DFT results

- SiClF3 [R3m]: r²SCAN+rVV10 magnetic moment 0.00 μ_B/atom
- Cs2W3Mo3Te3Se3 [P-6]: vdW-DF-cx magnetic moment 0.00 μ_B/atom
- Li3Mo4S14Sc3 [P1, #1]: r²SCAN magnetic moment 0.00 μ_B/atom
- B6LiSi11 [Cmce, #64]: r²SCAN magnetic moment 0.00 μ_B/atom
- As6Ga2In4Sr3 [P63mc, #186]: r²SCAN magnetic moment 0.00 μ_B/atom
- In3Ni2Sc3 [P-62m, #189]: r²SCAN magnetic moment 0.00 μ_B/atom
- stage-1 C6Li: r²SCAN magnetic moment 0.00 μ_B/atom
- Cs3CuSiTe4 [P212121, #19]: HSE06 magnetic moment 0.00 μ_B/atom